| compound | system | functional | remark | lower limit of log_10[R_uptake(Co(0001))/R_uptake(SiO2)] at 150 °C | upper limit of log10(R_Co(0001)/R_SiO2) for uptake at 150 °C |
|---|---|---|---|---|---|
| clean Co(0001) compared with amorphous SiO2 with an OH density of 4.1 nm⁻² | initial uptake of Hf(NO3)4 with no inhibitor, precursor at 10 Pa | transition-state theory on optB88-vdW//r²SCAN+rVV10 (no better than guessing on published processes) | r2SCAN+rVV10 missed its lab check on sticking probabilities; first steps on ideal surfaces, not a film's selectivity; one patch of a glass that a learned potential made; the limits are for a further step that takes 1 s or no time; the slab has a lower form; this approach missed its lab check on selectivity; uptake on Co(0001) may be too high | 0.0 | 1.5 |